Computed values

Q: What does r2SCAN+rVV10 give for Pa-3 PtAs2(100) on Fm-3m KF(100)?
A: The work of separation is 0.227 J/m², the shortest distance across is 3.41 Å and the interface dipole is 0.488 eV.

Task: estimate the r2SCAN+rVV10 result for tetragonal BaSe$_{3}$(100) deposited on cubic BaF$_{2}$(111).
Answer: work of separation 0.534 J/m², shortest distance across 2.51 Å and interface dipole 0.959 eV

Q: What does r2SCAN+rVV10 give for cubic TiN(100) deposited on cubic Sc$_{2}$O$_{3}$(100)?
A: The shortest distance across is 1.92 Å and the interface dipole is 0.381 eV.

Q: What does r2SCAN+rVV10 with HSE06 band edges give for hexagonal CaTa$_{4}$O$_{11}$(10-12) grown on orthorhombic BaZnOS(010)?
A: The valence offset (film less substrate) is -1.60 eV and the conduction offset (film less substrate) is -0.0269 eV.

Task: estimate the r2SCAN+rVV10 with HSE06 band edges result for 4H-CdBr$_{2}$(0001) [4H polytype] grown on trigonal Mg$_{4}$Ta$_{2}$O$_{9}$(0001).
Answer: valence offset (film less substrate) -1.13 eV and conduction offset (film less substrate) -3.13 eV

Task: estimate the r2SCAN+rVV10 result for P63/mmc InGaO3(0001) on P42/mnm SnO2(101), fit 2.
Answer: work of separation 1.94 J/m², shortest distance across 1.77 Å and interface dipole -0.146 eV

Task: estimate the HSE06 + SOC result for the interface of In$_{0.25}$Ga$_{0.75}$As$_{0.5625}$P$_{0.4375}$ with In$_{0.25}$Al$_{0.125}$Ga$_{0.625}$As, strained to In$_{0.125}$Al$_{0.875}$As (001).
Answer: electron barrier from the first layer into the second -0.113 eV, hole barrier from the first layer into the second -0.125 eV, calculated first layer's gap 1.35 eV and calculated second layer's gap 1.11 eV

Task: estimate the r2SCAN+rVV10 result for rhombohedral Sb$_{2}$Te$_{2}$Se(0001) deposited on α-GaF$_{3}$(01-12).
Answer: work of separation 0.230 J/m², shortest distance across 3.07 Å and interface dipole -0.989 eV

Task: estimate the r2SCAN+rVV10 result for α-Al(100) deposited on tetragonal SrNb$_{4}$O$_{6}$(001), lattice match 2.
Answer: work of separation 1.40 J/m², shortest distance across 1.93 Å and contact potential 1.56 eV

Task: estimate the r2SCAN+rVV10 result for Re(0001) deposited on Hf-terminated SrHfO$_{3}$(101) (orthorhombic perovskite type).
Answer: spacing 1.97 Å

Q: What does r2SCAN+rVV10 give for rutile-type RuO$_{2}$(110) deposited on tetragonal PdS(101)?
A: The shortest distance across is 2.10 Å and the interface dipole is 0.0551 eV.

Q: What does r2SCAN+rVV10 with HSE06 band edges give for the tetragonal Zr$_{2}$Ni(110)/cubic InSb(111)A contact (remark: this method failed a lab check: a barrier's change between two metals on one substrate)?
A: The hole barrier is 0.135 eV.